DFT results

[RPBE//rev-vdW-DF2] reaction Ti(N(CH3)2)Cl* → Ti(N(CH3)2)* + Cl* on Si/Ti-terminated Ti5Si3(0001) (remark: this method puts whole depositions too far uphill; the program warned about an electronic state): reaction energy (each species adsorbed separately) = -0.14 eV